Q: What does PBEsol give for Ti$_6$AlSi (No. 187)?
A: The bulk modulus is 132 GPa.

Task: estimate the SevenNet-0 (machine-learned potential) result for GaAlSe$_3$ (No. 9).
Answer: bulk modulus 24 GPa

Q: What does PBEsol give for ordered SrS$_{0.75}$Se$_{0.25}$ (No. 221)?
A: The bulk modulus is 51 GPa.

Task: estimate the HSE06 result for Nb$_3$CrC$_4$ (No. 221).
Answer: bulk modulus 307 GPa